Calculated properties

formula  case  method  remark  transition level above valence band of 4H-SiC (+2/+1) [eV]
N on C's site with added H near the interface of nitrided SiO2 on the polar faces of 4H-SiC  nitrided SiO$_2$/4H-SiC interface 1 (Si face, (0001)), 6.4 Å into the 4H-SiC  TASK  one site in one model; a metastable level in HSE06; the passivant doesn't stay bonded at the defect; its depth differs with its charge; the same calculation in HSE06 missed its lab check  1.66